Simulation summary

r2SCAN with semicore states run on amorphous In-Ga-Zn oxide (In:Ga:Zn = 4:1:1), Zn atom (bonded to 6 O at 2.05 to 2.40 Å), defect-free, quenched sample 2 (remark: such values missed their lab check; a learned potential made the glass) finished: ⁶⁷Zn quadrupolar coupling constant C_Q = 14.0 MHz
HSE06-D3(BJ)//r2SCAN+rVV10 run on amorphous HfO2 with 6.7×10¹⁴ OH/cm², reaction O-H* + SiH3Me → O-SiH2Me* + H2 (SiH3Me = methylsilane), supercell area of 1.19 nm² (remark: not checked against measurements; one patch of a glass that a learned potential made; other bonds change too) finished: energy of the adsorbed products relative to the separated reactants = -0.79 eV, reaction energy to the fully separated products, referenced to the separated reactants = -0.69 eV, E_des of the gaseous product = 0.10 eV
ωB97M(2) with measured sublimation enthalpies and rev-vdW-DF2's formation energy of the solid run on reaction Ni(PF3)4(g) + Si2Cl6(g) + 3 H2(g) → NiSi2(s) + 4 PF3(g) + 6 HCl(g) (remark: the same calculation in ωB97M-V missed its lab check) finished: heat of reaction at 298 K (ΔH) = 6.88 eV
RPBE//rev-vdW-DF2 run on reaction Rh(acac)(CO)2* → Rh(CH3C(O)CC(CH3)O)(CO)2* + H* on Al/Rh-terminated RhAl(110), acac: acetylacetonate (remark: this method puts whole depositions too far uphill) finished: reaction energy at infinite separation of the adsorbed species = -0.67 eV
rev-vdW-DF2 run on (110) face of bare molybdenum, ordered monolayer of the carboxylic acid C12H24O3 (R-COOH → RCOO* + ½ H2, R = 11-hydroxyundecyl), 3.58 molecules/nm², 1 per cell (remark: not checked against measurements; a carboxylate has bent over, and binds through its carbon too) finished: average reaction energy per adsorbate (uncoated surface and gas as reference, negative = favourable) = -3.34 eV, energy change per unit area on reaction of the gas with the uncoated surface (negative if energy is released) = -11.9 eV/nm²
B2GP-PLYP-D3(BJ)//ωB97X-D3(BJ) run on gaseous FeO, name: iron monoxide (remark: not checked against measurements; spin-contaminated) finished: vertical detachment energy of the anion = 1.99 eV
transition-state theory on r2SCAN+rVV10 run on 4H-polytype SiC, (0001) surface with bilayer steps, remaining dangling bonds terminated by H, reaction C2H2(g) → C2H2* (addition to dangling bonds; one C atom bonds to the bare site) at a bare C atom at a step's edge, C-H at a neighbouring site, 2.62 nm² periodic surface cell (remark: this method missed its lab check on barriers) finished: log10 of the rate in s⁻¹ per unoccupied site for gas-phase reactant at 1 Torr crossing the barrier at 1100 °C = 2.9, log10 of the rate in s⁻¹ per unoccupied site for gas-phase reactant at 1 Torr crossing the barrier at 1350 °C = 3.0, log10 of the rate in s⁻¹ per unoccupied site for gas-phase reactant at 1 Torr crossing the barrier at 1600 °C = 3.2
r2SCAN meta-GGA run on N_O in amorphous In-Ga-Zn-O (In:Ga:Zn = 2:1:2), O site, originally CN = 4 with r(Zn–O) = 2.03, 2.08 Å and r(In–O) = 2.11, 2.25 Å (remark: a learned potential made the glass; not checked against measurements, and a related check on crystals missed; one site in one model) finished: ΔE for filling V_O with ½N2 (q = 0 → -1, E_F = E_CBM, negative if favorable) = 0.78 eV, ΔE for filling V_O with ½N2 (q = +2 → -1, E_F = E_CBM, negative if favorable) = 1.65 eV
scalar-relativistic LDA run on pair of neutral Xe and Cs atoms in vacuum, lowest-energy state found, with respect to the isolated atoms (remark: not checked against measurements) finished: interaction energy ΔE_int at 0.35 Å = 10471.3 eV, interaction energy ΔE_int at 0.4 Å = 7275.5 eV, interaction energy ΔE_int at 0.45 Å = 5210.7 eV, interaction energy ΔE_int at 0.5 Å = 3812.2 eV, interaction energy ΔE_int at 0.6 Å = 2098.4 eV, interaction energy ΔE_int at 0.7 Å = 1274.8 eV
LAK on r2SCAN geometries run on amorphous In-Ga-Zn oxide (In:Ga:Zn = 1:3:6), Zn atom (bonded to 4 O; 3.98 Å from the defect) at an O vacancy (charge +2; the missing O was bonded to 1 Ga and 2 Zn; nearest metals Zn at 1.9 Å, Ga at 2.4 Å, Zn at 2.5 Å, Ga at 2.8 Å and Zn at 3.6 Å) (remark: such values missed their lab check; a learned potential made the glass; the sign means little, as η is near 1) finished: ⁶⁷Zn quadrupolar coupling constant C_Q = 21.6 MHz
HSE06 on r2SCAN geometries run on amorphous indium gallium oxide with an atomic In:Ga ratio of 3:1, O atom (bonded to 2 In and 1 Ga; 2.34 Å from the defect) at interstitial H (charge -1; as H on metal; nearest metals In at 1.8 Å, In at 2.0 Å, Ga at 2.8 Å, In at 3.0 Å and Ga at 3.7 Å) (remark: such values missed their lab check; a learned potential made the glass; usually not the lowest form at this charge) finished: ¹⁷O C_Q = 3.23 MHz
HISS run on β-trisilicon tetranitride, germanium on the nitrogen site, nitrogen site having 3 silicon neighbours, mean distance 1.74 Å, excess of spin-up over spin-down worth 1 μB at charge -2 and 0 μB at charge -3 (remark: it has rearranged away from the named sites; one charge is never the lowest (negative U); such values missed their lab check) finished: Franck–Condon shift d_FC in charge state -2, from the geometry of charge state -3 = 1.83 eV, Huang-Rhys parameter for charge state -2, from the relaxed geometry of charge state -3 = 33, effective mode energy in charge state -2, one-dimensional -2/-3 configuration coordinate = 52 meV, Franck–Condon shift d_FC in charge state -3, from the geometry of charge state -2 = 1.61 eV, Huang-Rhys parameter for charge state -3, from the relaxed geometry of charge state -2 = 24, effective mode energy in charge state -3, one-dimensional -2/-3 configuration coordinate = 62 meV
optB88-vdW//rev-vdW-DF2 run on SiH3I adspecies on the Si termination of tetragonal WSi2(112) (remark: the same calculation in rev-vdW-DF2 missed its lab check) finished: adsorbate binding energy (negative = attractive) = -0.54 eV, E_f [SiH4(g)/HI(g)/H2(g) reference] = -1.21 eV
GGA-PBEsol run on O-deficient, Al-doped monoclinic Hf0.5Zr0.5O2 (P21/c), 6.25% of cation sites holding Al and 1.56% of O sites empty for charge neutrality, epitaxially strained to the (111) plane of the polar phase at -1% biaxial strain, in its own lowest-energy orientation, single Hf15Zr15Al2O63 SQS (remark: not checked against measurements; the monoclinic phase is strongly distorted) finished: pseudocubic short-axis length = 5.045 Å, intermediate pseudocubic lattice constant = 5.125 Å, maximum pseudocubic lattice parameter = 5.332 Å
rev-vdW-DF2 run on fully strained (unrelaxed in-plane) epitaxial Pd layer on Ag(111) (remark: the same calculation in r2SCAN+rVV10 missed its lab check on wetting) finished: layer 1 addition energy per atom, relative to the equilibrium bulk metal (negative: wets) = 0.20 eV, formation energy per atom of monolayer 2 relative to the unstrained bulk metal = 0.17 eV, formation energy per atom of monolayer 3 relative to the unstrained bulk metal = 0.04 eV, formation energy of the first monolayer per unit area, from the bulk metal and the bare substrate = 0.43 J m-2, −E_ads per atom for the first monolayer, relative to free atoms (positive = bound) = 3.83 eV, first-monolayer subsurface energy relative to the surface overlayer, per atom (negative if burial is favoured) = -0.31 eV
r2SCAN+rVV10 run on substitutional Al atom occupying the Hf site at the (011) wall between head-to-tail 90° domains in polar orthorhombic HfO2 (Pca21), one defect of charge -1 per 74 Å² of twin boundary, at (0, 0, 0) in the nonpolar parent cell, b and c swapped across the boundary by (a,c,b) finished: shortest Al bond length at the most stable site at the domain wall = 1.92 Å, Bader atomic charge of Al in the minimum-energy configuration at the domain wall = 2.60 e, shortest bond length of Al in the energetically favored domain = 1.91 Å, Bader partial charge of the aluminum atom in its preferred domain = 2.60 e
r2SCAN+rVV10 run on amorphous SiO2 with 4.1×10¹⁴ OH/cm², reaction O-[C4H12NSi]* + HfI4 → O-HfI3* + [C4H12NSi]I at a full inhibitor layer of bis(dimethylamino)dimethylsilane (bound by SiMe2(NMe2)2 + H* → SiC4H12N* + C2H7N; 2.1 per nm²), less one molecule per cell,, supercell area of 1.45 nm² (remark: one patch of a glass that a learned potential made; the reference layer relaxed to a lower form; the slab has a lower form) finished: q_B(reacting O, TS) from Bader charge analysis = -1.58 e, q_B(reacting Si, TS) from Bader charge analysis = 2.84 e, q_B(reacting Hf, TS) from Bader charge analysis = 2.22 e, q_B(reacting I, TS) from Bader charge analysis = -0.53 e
optB88-vdW//rev-vdW-DF2 run on decomposition of surface-bound CH2OH to surface-bound CH2 and OH on silicon-terminated CoSi2(111) (remark: not checked against measurements) finished: reaction energy at infinite separation of the adsorbed species = -1.06 eV
optB88-vdW//PBE0-D3(BJ) run on gas-phase reaction CH3CHCHCCH → CH2CHCHCCH + H finished: Δ_rH(298 K) = 332.0 kJ mol⁻¹
r2SCAN + Boltzmann transport with a constant mean free path run on Pd3Bi2S2 (C2/m), r2SCAN structure, axes c < b < a (remark: not checked against measurements) finished: [ρ(B) − ρ(0)]/ρ(0) (orbital, B ⊥ J, mean of three axes, Bλ = 100 T nm) = 1.6 %, [ρ(B) − ρ(0)]/ρ(0) (orbital, B ⊥ J, mean of three axes, Bλ = 1000 T nm) = 48 %, orbital contribution to the longitudinal magnetoresistance at Bλ = 100 T nm, averaged over x, y and z = 0.79 %, orbital contribution to the longitudinal magnetoresistance at Bλ = 1000 T nm, averaged over x, y and z = 16 %
GGA-PBEsol run on Pd-Hg compound PdHg (P213, No. 198), crystal structure from r2SCAN finished: areal ballistic conductance for transport normal to the (001) plane = 0.573 ×10¹⁵ S/m², areal ballistic conductance for transport normal to the (110) plane = 0.581 ×10¹⁵ S/m², areal ballistic conductance for transport normal to the (111) plane = 0.584 ×10¹⁵ S/m²
transition-state theory on PBE0-D3(BJ) run on gas-phase reaction BBr3 + H2S → BBr2(SH) + HBr (remark: not checked against measurements; the barrier from the reactants' complex may be much higher) finished: decadic logarithm of the rate per molecule (s⁻¹) at T = 200 °C with 100 Pa of the co-reactant = -2.8, decadic logarithm of the rate per molecule (s⁻¹) at T = 300 °C with 100 Pa of the co-reactant = -1.8, decadic logarithm of the rate per molecule (s⁻¹) at T = 400 °C with 100 Pa of the co-reactant = -1.1
HSE06+D3(BJ)//r2SCAN+rVV10 run on a single In adatom on monolayer WSe2, unreacted with the surface (remark: the same calculation in r2SCAN+rVV10 missed its lab check) finished: energy gain on adsorption of an isolated atom, E(slab) + E(free atom) − E(adatom/slab) = 1.10 eV
r2SCAN molecular dynamics run on initially bare Si(100), with buckled dimers (p(2×2)), after adding 10.2 Cl per nm², one impact of a neutral 25 eV Ar atom, incident along the normal, aimed at a point 0.1 Å from the highest atom, which is Cl, on a line that passes 0.10 Å from Cl 1.0 Å above the top and 1.68 Å from Si at the top, slab at 0 K, depths below the host's highest atom, negative above it (remark: one trajectory, not a mean) finished: projectile–nearest-atom separation at 86.1 fs = 3.15 Å, projectile–nearest-atom separation at 127 fs = 3.50 Å, projectile–nearest-atom separation at 211 fs = 3.80 Å, projectile–nearest-atom separation at 295 fs = 3.46 Å, projectile–nearest-atom separation at 337 fs = 3.29 Å, projectile–nearest-atom separation at 421 fs = 3.93 Å